Calculated properties

a-InGaZnO4 (low density, 5.24 g/cc), O atom (bonded to 2 Ga and 1 Zn; 2.93 Å from the defect) at an O vacancy holding one H (charge +1; as H on metal; the missing O was bonded to 2 Ga and 1 Zn; nearest metals Ga at 1.8 Å, Ga at 1.9 Å, Zn at 2.6 Å, Zn at 3.0 Å and Zn at 3.2 Å) by HSE06 on r2SCAN geometries (remark: such values missed their lab check; a learned potential made the glass) -> nuclear quadrupole coupling constant C_Q of ¹⁷O 5.24 MHz